Compound & Space group & System & Functional & Bader charge of Br [e] & Bader volume of Br [Å³] \\
\hline
WC & P-6m2 & interstitial Br, another low site, Br takes a site of C and pushes that atom out, Br next to 6 W and 9 C, host C displaced off the lattice sites, 0.07 Å from the nearest ideal C site & DFT-r2SCAN & -0.65 & 13.9 \\